DFT results

ordered WGe0.5Si0.5 [P-6m2, #187], (11-20) slab, 9.4-Å-thick slab / DFT-PBE / electronic density of states near the Fermi level (within about 0.2 eV): 0.547 states/eV per atom
eta2-AlCu, (100) slab, 15.9-Å-thick slab / DFT-r2SCAN / electronic density of states near the Fermi level (within about 0.2 eV): 0.255 states/eV per atom
CoCu3 [R-3m, #166], (11-20) slab, 5.0-Å-thick slab / DFT-PBEsol / electronic density of states near the Fermi level (within about 0.2 eV): 0.721 states/eV per atom / DOS spin polarization near E_F: -41.92 % / largest local spin magnetic moment μ_spin: 1.789 μB
Ge6SiC [P3m1, #156] / DFT-PBEsol / electronic density of states near the Fermi level (within about 0.2 eV): 0.077 states/eV per atom
Ta2VC3, (001)-oriented film, ~14 Å thick ({110} of the parent cubic lattice), outermost Ta replaced by Mo / optB88-vdW / electronic density of states near the Fermi level (within about 0.2 eV): 0.509 states/eV per atom
copper, (111)-oriented film, thickness ~10 Å, In replacing the outermost Cu atoms / DFT-r2SCAN / electronic density of states near the Fermi level (within about 0.2 eV): 0.272 states/eV per atom
NbWTi2O8 [Immm], (001) surface, 10.2 Å film / DFT-PBEsol / electronic density of states near the Fermi level (within about 0.2 eV): 0.666 states/eV per atom
BaNi2As2 [C2/m, #12], (001) slab, 7.9-Å-thick slab / DFT-PBE / electronic density of states near the Fermi level (within about 0.2 eV): 0.515 states/eV per atom
FeB-type YNi, (010) slab, 6.1-Å-thick slab / DFT-PBEsol / electronic density of states near the Fermi level (within about 0.2 eV): 0.658 states/eV per atom
yttrium monochloride [R-3m, #166], 2D sheet, 2-layer-thick film / rev-vdW-DF2 / electronic density of states near the Fermi level (within about 0.2 eV): 1.635 states/eV per atom
TaSnSe4 [P2/m], sheet, 1 layer / LDA (VWN) / electronic density of states near the Fermi level (within about 0.2 eV): 0.443 states/eV per atom
L11 NiCu [R-3m, #166], (11-20) slab, 3.7-Å-thick slab / DFT-PBEsol / electronic density of states near the Fermi level (within about 0.2 eV): 1.637 states/eV per atom